{"compound": "gold", "space_group": "Fm-3m, No. 225", "system": "lanthanum on a gold site at a coherent twin boundary (CTB) on (111)", "method": "PBEsol on rescaled r2SCAN geometries (VASP)", "remark": "not checked against measurements", "E_seg at the site nearest the fault plane, negative for binding [eV]": -0.054}